Calculations on fluorite-type AuGa₂ with PET-OMAD-S (machine-learned potential) (remark: without LO-TO splitting) yield a highest optical phonon frequency at Γ of 146 cm^-1.
Calculations on TlSnSbBr6 (space group P312) (-2.4% biaxial strain in the (0001) plane) with DD-r2SCANH yield a calculated bandgap of 3.3 eV.
With r²SCAN, we obtain for In₂Mg (space group I4/mmm, tetragonal) ([110] axis strained uniaxially by +4.5%) an atomic volume of 24 Å³ per atom.
With GGA-PBEsol, we obtain for Ga₄HfTi₂ (space group Immm, orthorhombic) a minimum optical phonon frequency ω_min at the Γ point (imaginary modes negative) of 65.94 cm^-1.
Calculations on C₇Si₄Zr₃ (space group R3m, rhombohedral) with HSE yield a calculated bandgap of 1.4 eV.
With HSE, we obtain for Sn2H2Cl4 (space group P21/c) (at 1 GPa) (remark: doubtful) a CBM effective mass of 1.27 m_0.
Calculations on Ca₂Ge (space group Fm-3m, cubic) with r²SCAN yield a formation enthalpy of -0.7 eV/atom.
With HSE, we obtain for N₃Pb₃V (space group Cmcm, orthorhombic) a calculated bandgap of 0.0 eV.
Calculations on Ag₂InO₄ (space group I4₁/a, tetragonal) with r²SCAN yield an atomic volume of 12 Å³ per atom.
With HSE, we obtain for N₃OTaY₂ (space group Immm, orthorhombic) a calculated min. direct gap of 1.212 eV and a hole conductivity effective mass (directional harmonic mean) of 0.302 m_0.
Calculations on Mg₂PbTe₅Zn₂ (space group I-4m2, tetragonal) with GGA-PBEsol yield a formation enthalpy of -0.5 eV/atom.
With AM05, we obtain for PbZn4S5 (space group I4/mmm) a density of states within about 0.2 eV of the Fermi energy of 0.104 states/eV per atom.
With r2SCAN+rVV10, we obtain for CrAs2Se6 (space group R3) (+2.4% biaxial strain in the (0001) plane, other dimensions held) a density of states within about 0.2 eV of the Fermi energy of 0.545 states/eV per atom, a spin polarisation near the Fermi level of 81.75 %, a largest single-site spin moment (m_max) of 2.912 μ_B, a ΔE vs. the undeformed cell of 5.811 meV per atom and a mean in-plane stress σ∥ (positive = tensile) of 1.536 GPa.
Calculations on Ni₄PtRuSi₆ (space group Pmm2, orthorhombic) with optB88-vdW yield a density of states within about 0.4 eV of the Fermi energy of 0.270 states/eV per atom.
With MEAM (force field), we obtain for Co₂FeNi (space group I-4m2, tetragonal) (ε_biax = -0.8% in the (001) plane) a ΔE vs. the undeformed cell of 1.259 meV per atom and a mean in-plane stress σ∥ (positive = tensile) of -2.271 GPa.
Calculations on Al₅HfNi₂ (space group I4/mmm, tetragonal) (ε_biax = -4.5% in the (001) plane) with HSE yield a calculated bandgap of 0.0 eV.